DFT results

At the GGA-PBEsol level, Mg3BN3 (P63/mmc) shows a formation energy of -0.90 eV per atom.